DFT results

At the HSE06 level, wurtsalt ZnZrN2 (space group P3m1) shows a calculated minimum direct band gap of 3.94 eV and a calculated energy gap including spin-orbit interaction of 3.19 eV. At the r2SCAN level, trigonal Zr3O (space group P-31m) shows a crystal density of 6.65 g/cm³, an energy relative to the most stable decomposition products of 47 meV/atom, a cohesive energy (E_coh) of 6.45 eV atom⁻¹ and a density of states at the Fermi energy of 0.69 per eV per atom. At the the RPA on the bulk modulus (on r2SCAN's orbitals) level, hexagonal WOs7 (space group P-6m2) shows a bulk modulus in the random-phase approximation of 395 GPa. According to r2SCAN+rVV10, CuInSn2SiN4 (space group P21/c) has a calculated minimum direct band gap of 1.24 eV. According to r2SCAN, orthorhombic YCuO3 (space group Pnma) has an enthalpy of formation of -2.27 eV atom⁻¹. At the r2SCAN level, orthorhombic NiMoN2 (space group Amm2) shows a bulk modulus B0 of 299 GPa. At the r2SCAN+U level, monoclinic V2SiO6 (space group P21/c) shows a V/N of 11.8 Å3/atom. At the r2SCAN level, tetragonal K3RuO3 (space group P42/mnm) shows a calculated bandgap energy of 1.67 eV.